BLYP predicts that C40 CrSi2 (-3% biaxial strain parallel to (0001)) has a lowest optical phonon at the zone centre (negative if imaginary) of 206.2 cm⁻¹.